Computed values

Ba3O9Ru2 (R-3c) by DFT-r2SCAN -> volumetric mass density 6.26 g/cc, energy relative to the most stable decomposition products -18 meV per atom, E_coh 5.20 eV per atom, electronic density of states at the Fermi level N(EF) 0.48 per eV per atom
SrMg2Ga2N4 (Cm) by DFT-r2SCAN -> volumetric mass density 4.77 g/cc, energy relative to the most stable decomposition products -28 meV per atom, E_coh 4.17 eV per atom [experimental value: SrMg2Ga2N4 (tetragonal, I4/m): density = 4.77 g/cm³ (173 K, calculated from X-ray cell)]